First-principles data

r2SCAN+rVV10, harmonic gives CsICl (space group I4/mmm, no. 139) (element: Cs) a r2SCAN+vdW frequency of the lowest optical mode at Γ (imaginary modes shown as negative) of 21 cm⁻¹, a max. phonon frequency at q = 0 (r2SCAN, without NAC) of 193 cm⁻¹, a DFT (r2SCAN) frequency of the lowest-lying period-doubling lattice mode (imaginary taken as negative) of 10 cm⁻¹, a largest-magnitude imaginary frequency in the r2SCAN phonon spectrum (shown as negative, 0 if none) of 0 cm⁻¹, a max. phonon freq. (r2SCAN) of 203 cm⁻¹ and a r2SCAN phonon frequency averaged over all modes of 83 cm⁻¹.